| formula | space group | case | theory | remark | result |
|---|---|---|---|---|---|
| ordered In₀.₂Ga₀.₂Al₀.₆Sb(010) | Cm, #8 | thickness t = 8.8 Å | HSE06 | - | computed bandgap energy 1.3 eV |
| Y₆Ga₆Se₂S | C2/m, #12 | - | BEEF-vdW | - | average DOS within approximately ±0.4 eV of the Fermi level 0.248 states/eV per atom |
| ordered W₀.₇₅Mo₀.₂₅S₁.₂₅Te₀.₇₅ | P3m1, #156 | antimony-on-tellurium substitution (site 1 of 3), on 1 of 9 sublattice sites | r2SCAN+rVV10+SOC | - | substitutional energy 0.8 eV |
| Ti₅Pd | P4/mmm, #123 | neutral titanium self-interstitial, 24-site supercell | r2SCAN+SOC | - | average DOS within approximately ±0.4 eV of the Fermi level 1.038 states/eV per atom |
| ordered Ga₀.₂₅In₀.₇₅Sb₀.₅P₀.₂₅As₀.₂₅ | Pm, #6 | - | MACE-MPA-0+D3(BJ) (machine-learned potential) | - | ΔE_mix vs. Pm GaIn₃P₃As and Pm GaIn₃Sb₃As 14.18 meV/atom |
| Ge7Si4C3 | R3m | neutral Ge vacancy (site 2 of 7), 42-atom cell, from the pure elements | BEEF-vdW | doubtful: it includes the strain energy of another functional's geometry | formation enthalpy 0.8 eV |
| Tl₂HgSiSe₄(001) | I4̄2m, #121 | thickness t = 13.4 Å | HSE06 | doubtful: it includes the strain energy of another functional's geometry | surface energy σ 0.6 J m⁻² |
| Sc₃BiTe₂(100) | I4/mmm, #139 | thickness t = 8.3 Å | HSE06 | - | computed bandgap energy 0.0 eV |
| Ti₃Co₂Cu | - | (110)-cut slab, around 8 angstroms thick, outermost cobalt swapped out for ruthenium | HSE06 | - | computed bandgap energy 0.0 eV |
| FeNi₄Al(100) | C2/m, #12 | thickness t = 3.8 Å | HSE06 | - | computed bandgap energy 0.0 eV |
| Ir₄Co₅ | I4/mmm, #139 | - | PBEsol | - | computed bandgap energy 0.0 eV |
| C15 NbCo₂ | - | magnesium-on-niobium substitution, on 1 of 8 sublattice sites | HSE06 | doubtful: it includes the strain energy of another functional's geometry | substitutional energy -11.3 eV |